Calculated properties

Crystal; System; Functional; Remark; Upper bound on log10(k_∞/cm³ molecule⁻¹ s⁻¹) at 100 °C; Upper bound on log10(k_∞/cm³ molecule⁻¹ s⁻¹) at 200 °C; Upper bound on log10(k_∞/cm³ molecule⁻¹ s⁻¹) at 300 °C; Upper bound on log10(k_∞/cm³ molecule⁻¹ s⁻¹) at 400 °C
gas-phase reaction HF + Si(O)(OSiH3)2 → SiF(OH)(OSiH3)2; "second reactant: a molecular model of a silanone, which is an Si=O; surface modeled: silica"; collision theory for hard spheres 5 Å across; "not checked against measurements; no saddle was found, and the real rate may be far lower"; -9.3; -9.2; -9.2; -9.1
IrCl(CO)3 + N2H4 → Ir(NH2NH)(CO)3 + HCl (gas-phase protonolysis); -; collision-limit rate theory on CCSD(T)//ωB97X-D3(BJ); "the same calculation in ωB97M-V missed its lab check on rates; no saddle was found, and the real rate may be far lower"; -20.8; -18.4; -16.9; -15.8